When an In atom (bonded to 6 O; 3.76 Å from the defect) (the lower in coupling of 2 such) at an O vacancy holding one H (charge +1; as H on metal; the missing O was bonded to 1 In and 3 Zn; nearest metals Zn at 1.9 Å, Zn at 2.3 Å, In at 2.6 Å, Zn at 2.9 Å and Ga at 3.2 Å) in amorphous phase of InGaZnO4 (270 K/ps quench) is calculated with r2SCAN meta-GGA (remark: such values missed their lab check, which had only other elements; a learned potential made the glass; includes a lasting rearrangement of the glass; the sign means little, as η is near 1), the quadrupole coupling C_Q of ¹¹⁵In is -202 MHz and the field-gradient asymmetry η is 0.99.